Within PBEsol on HSE06 geometries, the Ni_In defect in bixbyite diindium trioxide (charge 0, spin 1/2, on the In site with 6 O at a mean 2.18 Å, about Ci symmetry, nucleus: In with 6 O at 2.11 to 2.25 Å, 3.79 Å from the atom with the most spin, mean of 2 alike) (remark: the isotropic part lacks core polarization) is found to have an isotropic ¹¹⁵In hyperfine coupling a of -0.40 MHz and an axial ¹¹⁵In hyperfine coupling b (A∥ = a + 2b) of -0.39 MHz.